Computed values

* LiVSiO5 in P21/m: DFT (r2SCAN) calculated electronic band gap 2.26 eV
* NaTiO₅P in Cc: hybrid DFT (HSE06) calculated electronic band gap 4.86 eV